Simulation summary

Formula & Symmetry & Case & Functional & Remark & Result \\
\hline
NiSi2 & Fm-3m & randomly placed P atoms on Si sites, 12.1 per 100 lattice sites, or 18% of the Si sites & LDA on PBEsol geometries & - & N(E$_F$) 0.33 states/(eV atom) \\
single gas-phase pair of neutral Zn and La atoms & - & pair energy minus the sum of the isolated-atom energies, lowest state found & scalar-relativistic Hartree-Fock & not checked against measurements & interatomic potential at 0.7 Å 778.6 eV; interatomic potential at 0.8 Å 465.5 eV; interatomic potential at 0.9 Å 281.9 eV; interatomic potential at 1 Å 176.8 eV; interatomic potential at 1.1 Å 115.4 eV; interatomic potential at 1.2 Å 77.75 eV \\
MoO$_2$I$_2$ on Mo(110) with 10.7 preadsorbed O atoms per nm² & - & cell cross-section 1.12 nm^2 & r²SCAN+rVV10//rev-vdW-DF2 & the same calculation in rev-vdW-DF2 missed its lab check on clean surfaces; the layer rearranges into a higher form than its reference, and a lower one may exist; it may split as it lands; the layer has a lower arrangement that the search missed & adsorption energy E$_{ads}$ (negative = bound) -3.93 eV; adsorption energy difference from the bare surface (positive if weaker) 3.08 eV \\
gas-phase reaction WCl5 + SiH(OSiH3)3 → W(Si(OSiH3)3)Cl4 + HCl & - & second reactant: a molecular model of a hydride; surface modeled: silica & ωB97X-D3(BJ) & - & distance between the W and Cl atoms of the reacting bond in the first reactant 2.30 Å; W-Cl Mayer BO (reacting bond, reactant 1) 1.10; Hirshfeld charge q_W in reactant 1 0.51 e; length of the hydrogen–silicon bond that reacts in the second reactant 1.47 Å; MBO(H–Si) for the reacting bond in the second reactant 0.97 \\
the reactant complex of the gas-phase abstraction Ru(EtCp)2 + H → Ru(cyclo[C(CH2CH2)CHCHCHCH])(EtCp) + H2 & - & doublet & ωB97X-D3(BJ) & - & C–H separation for the bond that undergoes scission in the reaction 1.10 Å; C-H Mayer bond order (bond broken by the reaction) 0.97; H–H distance (bond formed in the reaction) 4.57 Å; H–H Mayer bond order (bond formed in the reaction) 0.00 \\
amorphous Al2O3 with 7.2 OH per nm² & - & inhibitor layer of butylphosphonic acid (bound by BuPO3H2 + OH* → PC4H10O3* + H2O), 1.11 nm² cell & r²SCAN+rVV10 & this method missed its lab check on layers' densities and losses; one patch of a glass that a learned potential made; the slab has a lower form & incremental reaction energy per molecule from 0 to 0.9 molecules per nm² -1.75 eV; incremental reaction energy per molecule from 0.9 to 1.8 molecules per nm² -1.54 eV; incremental reaction energy per molecule from 1.8 to 2.7 molecules per nm² -1.29 eV; incremental reaction energy per molecule from 2.7 to 3.6 molecules per nm² -0.68 eV; incremental reaction energy per molecule from 3.6 to 4.5 molecules per nm² -0.79 eV; incremental reaction energy per molecule from 4.5 to 5.4 molecules per nm² -1.17 eV \\
β-Si3N4(0001) with 6.0 OH and 6.0 NH per nm² & - & etch step (*N)2(*NH)SiF + H2O(g) → (*N)2SiF(OH)···*NH2 (H2O adding across the Si-N back bond (to *NH)), 1.50 nm² cell & transition-state theory on rev-vdW-DF2//r²SCAN+rVV10 & r2SCAN+rVV10 missed its lab check on barriers; the surface is metastable, as it has a lower form & log10 reaction rate (s⁻¹ per free site, from gas, 1 Torr, 25 °C) -18.8; log10 reaction rate (s⁻¹ per free site, from gas, 1 Torr, 250 °C) -9.9; log10 reaction rate (s⁻¹ per free site, from gas, 1 Torr, 600 °C) -5.1; base-10 logarithm of the first-order rate constant in s⁻¹ for reaction of the adsorbed reactant at 25 °C -16.3; base-10 logarithm of the first-order rate constant in s⁻¹ for reaction of the adsorbed reactant at 250 °C -4.1; base-10 logarithm of the first-order rate constant in s⁻¹ for reaction of the adsorbed reactant at 600 °C 2.4 \\
bare Ru(0001) & - & Al atom (in CH3AlCl; bonded to C and Cl, and to 3 Ru of the surface) of reacted AlMeCl2 (split into CH3AlCl (on Ru) and Cl (on Ru)), coverage 0.99 per nm² & r²SCAN ΔSCF on r²SCAN+rVV10 geometries & its lab check passed, but had no case like this; its calibration, in a metal, may not carry over; other products may be lower & Al 2p3/2 core-level binding energy (CLBE, Fermi-level reference, aligned to one measured peak) 72.42 eV \\
the reaction acac* → CH3C(O)CC(CH3)O* + H* on Al/Rh-terminated RhAl(110) & - & acac: acetylacetonate & r²SCAN+rVV10//rev-vdW-DF2 & not checked against measurements & reaction energy relative to isolated adsorbed species, without coadsorbate interactions -0.21 eV \\
LuNiBC & P4/nmm & structure optimized with r2SCAN & LAK & - & ballistic conductance per unit area across the (001) plane 0.333 ×10¹⁵ S/m²; ballistic conductance per unit area across the (100) plane 0.278 ×10¹⁵ S/m²; ballistic conductance per unit area across the (110) plane 0.303 ×10¹⁵ S/m²; ballistic conductance per unit area across the (101) plane 0.295 ×10¹⁵ S/m²; ballistic conductance per unit area across the (111) plane 0.307 ×10¹⁵ S/m² \\
InGaZnO$_4$ (amorphous, quench rate = 3 K/ps) & - & O atom (of a hydroxyl; neighbours In at 2.22 Å (which has 6 O), In at 2.25 Å (6 O), Zn at 2.32 Å (5 O); H at 0.976 Å; 0.98 Å from the defect) at interstitial H (charge +1; as a hydroxyl; nearest metals Zn at 2.3 Å, In at 2.7 Å, In at 2.7 Å, In at 2.8 Å and Zn at 3.0 Å) & r²SCAN with half a core hole & such values missed their lab check; a learned potential made the glass & O K-edge XAS onset shift vs. the same atom in the defect-free structure 1.91 eV; O K-edge XAS centroid shift vs. the same atom in the defect-free structure 0.99 eV \\
gaseous Ni(OH)(acac)⁺ & - & doublet, cation of: (acetylacetonato)(hydroxo)nickel & B2GP-PLYP-D3(BJ)//ωB97X-D3(BJ) & a ground state's spin is unsure & ΔE$_{elec}$ (quartet − doublet) 0.03 eV \\
θ-CuAl$_2$ (112)[1$\bar{1}$0] symmetric tilt grain boundary containing interstitial B & - & areal solute density 1/0.83 nm⁻² & PBEsol & not checked against measurements & minimum segregation energy over all sites, referenced to an interstitial site in bulk CuAl$_2$ (negative = attractive) -0.04 eV \\
amorphous SiCN:H with a hydrogen content of 21 at.% (simulation cell Si$_{46}$N$_{32}$C$_{26}$H$_{28}$) & - & one CO2 molecule & PBE0-D3(BJ) on r²SCAN+rVV10 geometries & not checked against measurements; the glass is a bond-switching model; for the intact gas, which may also react with the glass; in some cells counted from a lower form of the glass & E$_{sol}$ (most stable site, vs. free gas, < 0 if bound, median of 5 cells) -0.41 eV \\
a-SiO$_2$ (4.1 OH/nm²) & - & (ethylcyclopentadienyl)(pyrrolyl)ruthenium adsorbed on a full inhibitor layer of acetic acid (bound by AcOH + OH* → C2H3O2* + H2O; 3.4 per nm²), less one molecule per cell,, 1.45 nm² supercell, gas pressure 10 Pa & transition-state theory on r²SCAN+rVV10 & not checked against measurements; one patch of a glass that a learned potential made; the slab has a lower form; with estimated vibrations & log₁₀ of the equilibrium fractional surface coverage of the undissociated molecule at 250 °C, reactions excluded -5.1 \\
NbIr & Pmma & r²SCAN geometry, b < c < a setting & r²SCAN with spin–orbit coupling + Boltzmann transport with a constant relaxation time & the same calculation in r2SCAN missed its lab check on Hall coefficients for a constant mean free path & 295 K ordinary Hall coeff. (low field, B along a, − for electrons, + for holes) 1.21 ×10⁻¹⁰ m³/C; ordinary Hall coefficient for B ∥ b and ω$_{cτ}$ ≪ 1 at 295 K (R$_H$ < 0 for electrons) 1.50 ×10⁻¹⁰ m³/C; low-field ordinary Hall coeff. (295 K, B ∥ c, n-type negative) 1.10 ×10⁻¹⁰ m³/C; ordinary Hall effect (OHE) coefficient averaged over orientations at 295 K (weak field, negative for electrons) 1.27 ×10⁻¹⁰ m³/C \\